First-principles data

Task: estimate the DFT-r2SCAN result for an O atom (bonded to 2 In, 1 Ga and 1 Zn; 2.77 Å from the defect) at an O vacancy (charge +2; the missing O was bonded to 1 In, 1 Ga and 2 Zn; nearest metals Zn at 2.0 Å, Ga at 2.1 Å, Zn at 2.1 Å, In at 2.9 Å and Zn at 3.1 Å) in low-density amorphous InGaZnO4 (4.75 g/cm³) (remark: not checked against measurements; a learned potential made the glass; without the cell's charged background, about 0.2 eV higher per unit of positive charge; with the core hole its sign may differ).
Answer: initial-state O 1s binding-energy shift (relative to its element's mean in the defect-free film) 0.17 eV and initial-state O 1s binding-energy shift (relative to the same atom without the defect) 0.24 eV